Simulation summary

At the HSE06 (VASP, on relaxed structures, arrangements: 3, test path: True) level, the Li jump via O-Si⁴⁺-O (Si(001)/SiO2 interface, model A, around site 30, ∠Si-O-Si 161°/154°, charge +1) shows a migration energy barrier of 0.93 eV. At the HSE06 (CP2K, on relaxed structures, auxiliary basis: admm-tz2p) level, Si hopping along Si¹⁺-O-Si⁴⁺ at a Si(110)/SiO2 interface, model A (across 28: Si-O-Si 150°) shows a migration energy barrier of 2.52 eV. According to r2SCAN (CP2K, relaxed, force limit: 0.02), Sb hopping along O-Si⁴⁺-O in amorphous SiO2, model C (around 60: Si-O-Si 131° and 129°) has a migration energy barrier of 1.95 eV. According to HSE06 (CP2K, on relaxed structures), the H jump along Si(0)-Si(2+)-O in model B of the SiO2/Si(001) interface (entry 20, with Si-Si distance 2.36 Å and Si-O-Si angle 142°) has a migration energy barrier of 1.28 eV.